First-principles data

## MoFeSi$_2$N$_4$F$_2$ (Cm, no. 8)
r2SCAN+rVV10 results
D$_{calc}$: 4.68 g/cc
formation energy with respect to competing phases: 70 meV/atom
E$_{coh}$ per atom: 5.62 eV/atom

## NiLa$_4$Sb$_5$ (P4/nmm, no. 129), non-spin-polarized
r2SCAN+rVV10 results
volume: 31 Å³ per atom

## Ca$_4$SiO$_2$ (P4/nmm, no. 129)
DFT (r2SCAN) results
volume: 20 Å³ per atom

## Rb$_8$C$_2$I$_3$Br$_3$ (R$\bar{3}$m, no. 166)
diffusion Monte Carlo on cohesion (with LDA's fixed nodes) results
DMC cohesive energy: 3.21 eV/atom

## Au$_5$Fe$_2$As$_3$ (I4/mmm, no. 139)
r2SCAN+rVV10 results
volume: 17 Å³ per atom

## V$_2$Nb$_2$Eu (P$\bar{3}$m1, no. 164)
DFT (r2SCAN) results
D$_{calc}$: 6.45 g/cc
formation energy with respect to competing phases: 140 meV/atom
E$_{coh}$ per atom: 4.78 eV/atom
electronic density of states at the Fermi level N(E$_F$): 1.16 per eV per atom

## BeAlAsTe (R3m)
diffusion Monte Carlo on cohesion (with LDA's fixed nodes, against r2SCAN+rVV10) results
diffusion Monte Carlo correction to the cohesive energy: -0.22 eV/atom

## MgZn2Be2Te5 (Pc)
r2SCAN+rVV10 results
computed E$_g$: 2.4 eV

## Co$_3$AsP (P4/nmm, no. 129)
r2SCAN+rVV10 results
remark: the magnetic order is undecided
magnetization M: 0.0 μB/atom

## Sn$_4$GeS$_{10}$ (R$\bar{3}$m, no. 166)
r2SCAN+rVV10 results
bulk elastic modulus: 22 GPa

## Ti4V3N8 (R-3m)
DFT (r2SCAN) results
magnetization M: 0.0 μB/atom

## InTiC (P4/nmm, no. 129)
DFT (r2SCAN) results
volume: 16 Å³ per atom